DFT results

formula & symmetry & method & shear modulus [GPa] & Young's modulus [GPa] \\
\hline
Sc3PdAl3Ge2 & No. 189 & r2SCAN+rVV10 & 72 & 178 \\
Hg7Cd8TaTe8Se8 & P1 & r2SCAN+rVV10 & 12 & 32 \\
ordered Mg0.5Hg0.5S & No. 115 & r2SCAN meta-GGA & 17 & 47 \\
Nb2As4O15 & No. 4 & r2SCAN meta-GGA & 25 & 60 \\
CaCu12 & No. 139 & r2SCAN meta-GGA & 45 & 121 \\
Sc2Ir3Al & No. 164 & r2SCAN meta-GGA & 108 & 275 \\
Hf4PdAg & No. 123 & r2SCAN+rVV10 & 53 & 140 \\
Hf6C2N3 & No. 162 & r2SCAN meta-GGA & 146 & 362 \\